DFT results

We ran r2SCAN+rVV10 on a full inhibitor layer of butylamine (bound by BuNH2 → C4H10N* + ½ H2) on clean (0001) facet of Ru (1.57 nm² cell, 2.5 molecules per nm²) and found that its vacuum level relative to the Fermi level, E_vac − EF is 3.01 eV.
When gaseous [InH2(SMe)]2 is calculated with PBE0-D3(BJ), the distance from the central In to the ligand H atom is 1.717 angstrom, the distance from the central In to the ligand S atom is 2.580 angstrom, the q_IAO of the central In is 0.48 e, the net Bader charge on the In center is 1.17 e and the separation of the two central atoms is 3.576 angstrom.
We ran LAK on TlCuSe2 (I-42d) (r2SCAN structure) (remark: its Fermi surface is small, so slight doping could change this greatly; it has a gap, or nearly one, in some functional, so may be no metal) and found that its mean Fermi velocity vF is 2.76 ×10⁵ m/s.
We ran r2SCAN+rVV10 on a T-phase (P42/nmc) HfO2 (100) film with 7 layers of metal ions and vacuum on both sides (indexed on a 3.6 × 3.6 × 5.2 Å cell, bare) (remark: not checked against measurements; the k-mesh can miss a band edge) and found that its energy from the valence band maximum to the vacuum level (average of both surfaces) is 5.66 eV, its χ (mean of both faces) is 1.60 eV and its calculated Eg (counting any surface states) is 4.06 eV.
When an ordered monolayer of the phosphonic acid C11H25O4P (R-PO(OH)2 → RPO3H* + H*, R = 11-hydroxyundecyl, H* on a surface anion) on pristine Cu2O(111) (3.23 molecules per nm², 1 per cell) is calculated with rev-vdW-DF2 (remark: this kind of calculation missed its lab check; a non-stoichiometric surface may be more stable; includes a rearrangement of the surface), the height of the monolayer's topmost atom above that of the uncoated surface, excluding hydrogen atoms is 11.7 angstrom.
When interstitial O near the interface of amorphous Al2O3 on amorphous InGa3Zn2O8 (0.9 Å into the amorphous InGa3Zn2O8 from interface 2, bonded to 1 Al + 1 In + 1 O at charge +2, bonded to 1 Ga + 1 In + 1 Zn at charge -2) is calculated with r2SCAN (remark: one site in one model; one charge is only metastable; the glass itself may hold the carrier; the same calculation in HSE06 missed its lab check), the +1/0 CTL referenced to the VBM of amorphous InGa3Zn2O8 is -0.11 eV.
We ran r2SCAN+rVV10//rev-vdW-DF2 on the elementary step Al(CH3)3Cl* + * → Al(CH3)3* + Cl* on Mo(111) (remark: this method puts whole depositions too far uphill) and found that its reaction energy for separately adsorbed reactants and products is -1.85 eV.
We ran DD-PBE0 on interstitial O in amorphous InGaZnO4 of low density (5.24 g/cm³) (mean over sites) (remark: a learned potential made the glass; not checked against measurements, and a related check on crystals missed) and found that its Ec − ε(0/2−) is 1.58 eV and its ε(0/2−) − Ev is 2.19 eV.